First-principles data

Na2Bi4O7 (P-1) was studied in r2SCAN+rVV10, where its shear modulus G equals 11 GPa and its Young's modulus E equals 29 GPa. Within r2SCAN, Ge₂LiO₆Sc (P2₁/c, #14) is found to have a shear modulus G of 52 GPa and a Young's modulus E of 131 GPa. Al₃Th (P6₃/mmc, #194) was studied in r2SCAN, where its shear modulus G equals 46 GPa and its Young's modulus E equals 118 GPa. BaBiLaO₆Sr (P1̄, #2) was studied in r2SCAN+rVV10, where its shear modulus G equals 51 GPa and its Young's modulus E equals 134 GPa. BeZnGe2As4 (I-4) was studied in r2SCAN, where its shear modulus G equals 51 GPa and its Young's modulus E equals 123 GPa. AgAlS₄Sn (Imma, #74) was studied in r2SCAN+rVV10, where its shear modulus G equals 30 GPa and its Young's modulus E equals 80 GPa. Within r2SCAN+rVV10, lithium zinc thiophosphate (I4̄, #82) is found to have a shear modulus G of 17 GPa and a Young's modulus E of 44 GPa. Within r2SCAN, HfIn (P4/mmm) is found to have a shear modulus G of 60 GPa and a Young's modulus E of 152 GPa.